Q: What does r2SCAN+rVV10 give for the etch step *RuF3 + *F → RuF4(g) (the Ru is an adatom, and takes F from the terrace) on Ru(0001) with 1.0 F per nm² on its terrace (1.01 nm² cell) (remark: the open-shell product is less sure)?
A: The zero-point correction to the reaction energy (to the separated products) is -0.02 eV.

Task: estimate the r2SCAN+rVV10 result for the etch step (*Si)2(*SiF)GeF + H(g) → (*Si)(*SiF)GeHF + *Si• (H• breaking the Ge-Si back bond, from the Ge side) on F-terminated Si0.5Ge0.5(100)-(2×1) surface with one F per dimer atom (at a site where one Ge atom starts bonded to F at 1.74, Si at 2.40, Si at 2.41, Si at 2.46 Å, 1.22 nm² cell) (remark: one random arrangement of the alloy; other bonds change too).
Answer: zero-point correction to the reaction energy (from the separated reactants to the product) 0.19 eV